Simulation summary

Task: estimate the r2SCAN meta-GGA result for CoNi<sub>4</sub>Zn<sub>2</sub>Si<sub>8</sub> (C2/m, #12) (nonmagnetic calculation).
Answer: heat of formation -0.33 eV/atom

Q: What does HSE06 hybrid DFT give for MgPo (F-43m, #216)?
A: The calculated band-gap energy is 1.88 eV.

Task: estimate the r2SCAN meta-GGA result for LuZnF<sub>5</sub> (C2/c, #15).
Answer: mass per unit volume 5.66 g/cm³, energy relative to competing phases 56 meV/atom and cohesive energy E<sub>c</sub> 5.02 eV/atom

Q: What does r2SCAN meta-GGA give for SrCa<sub>2</sub>LaIr (P4/mmm, #123)?
A: The ⟨ε<sub>2</sub>^inter⟩ (λ = 800–2500 nm) is 24.1, the average C<sub>abs</sub>/V of a small sphere in water (λ = 700–1350 nm) is 7.4 μm² per μm³ and the average C<sub>abs</sub>/V of a small sphere in water (λ = 400–700 nm) is 28.8 μm² per μm³.

Task: estimate the r2SCAN meta-GGA result for HfIr<sub>3</sub>H (P4/mmm, #123).
Answer: magnetic moment per atom 0.00 μB/atom

Q: What does r2SCAN, for the best-conducting or the mean polarisation give for rock-salt LaTe (Fm-3m, #225) (remark: above a zero of ε1 at 2.20 eV that is too damped to count)?
A: The lowest plasmon energy (best-conducting or mean polarization) is 10.17 eV.

Q: What does r2SCAN+U give for CuTa<sub>2</sub>O<sub>6</sub> (C2/m, #12)?
A: The magnetic moment per atom is 0.00 μB/atom.

Q: What does r2SCAN, averaged at 300 K, over all directions give for Mg<sub>4</sub>HfN<sub>4</sub> (Cmcm, #63)?
A: The average hole effective mass is 2.05 mₑ.